Simulation summary

HSE06-D3//r2SCAN+rVV10 run on MoF6 on bare wurtzite-structured ZnO(10-10), coverage 0.75 per nm², reacted: split into MoOF5 (with O from the surface, on Zn) and F (on Zn), 1 Mo-F bond opened (remark: not checked against measurements; other products may be lower) finished: reactive adsorption energy from the gas (negative if exothermic) = -3.17 eV
r2SCAN+rVV10 run on N2H4 on the GaN(0001) surface with 3/4 ML OH and 1/4 ML H2O on the top Ga atoms, coverage 0.95 per nm², reacted: N2H5 (with H from the surface, unbound) (remark: not checked against measurements; the slab has an unscreened polarization field; the surface is metastable, as it has a lower form; other products may be lower) finished: reactive adsorption energy from the gas (negative if exothermic) = -1.09 eV
HSE06-D3//r2SCAN+rVV10 run on ZnEt2 adsorbed on Ge(100)-(2×1), with one SH and one H on each dimer, and every SH on the same side of the row, coverage 0.78 per nm², reacted: split into ZnC2H6S (with SH from the surface, unbound) and C2H5 (on Ge), 1 Zn-C bond opened (remark: not checked against measurements; other products may be lower) finished: reactive adsorption energy from the gas (negative if exothermic) = -1.25 eV
r2SCAN+rVV10 run on ClF3 on β-Si3N4(0001) with surface coverages of 6.0 OH/nm² and 6.0 NH/nm², coverage 0.67 per nm², reacted: split into F2Cl (unbound) and F (unbound), 1 Cl-F bond opened (remark: not checked against measurements; the surface is metastable, as it has a lower form; other products may be lower) finished: reactive adsorption energy from the gas (negative if exothermic) = -1.24 eV